[HISS] orthorhombic Fe-Cd compound Fe5Cd (Cmmm, no. 65), keeping the Fe5Zn lattice (remark: doubtful: it relaxed to a cell whose proportions differ from the given one's by over 8%): net magnetic moment μ = 2.5 μB per atom
[HSE06] tetragonal magnesium silver aluminum telluride (Mg2AgAlTe4) (I-42m, no. 121): E_f = -0.8 eV per atom
[HSE06] orthorhombic Nb-Mo-Pt-Al compound NbMoPtAl5 (Pmm2, no. 25) (remark: without LO-TO splitting): highest optical phonon frequency at Γ = 391 cm^-1
[SCC-DFTB+LJ (tight binding)] triclinic C18H10S4 (P-1, no. 2) (remark: doubtful): harmonic average of the effective mass of holes over crystal directions = 2.481 m_0
[PBEsol] HgZnSSe (R3m), +3% biaxial strain in the (0001) plane, other dimensions held: total energy per atom referenced to zero strain = 15.28 meV per atom, mean in-plane normal stress in the tension-positive convention = 3.337 GPa
[MGGAC] MnFe4Pd2Ni (P4/mmm), +2.4% uniaxial strain along [100], other dimensions held: density of states within about 0.2 eV of the Fermi energy = 0.666 states/eV per atom, spin polarisation of the electronic states near the Fermi level = -61.55 %, highest spin moment of any atom = 3.675 Bohr magnetons
[PBEsol] cubic chromium indium silicide (Cr6InSi) (Pm-3, no. 200), (001)-plane biaxial strain: +2%, cell clamped out of plane: theoretical band gap E_g = 0.0 eV
[SevenNet-l3i5 (machine-learned potential)] tetragonal Hf-Mo-Co compound Hf5MoCo4 (P4/mmm, no. 123) (remark: without LO-TO splitting): highest optical phonon frequency at Γ = 171 cm^-1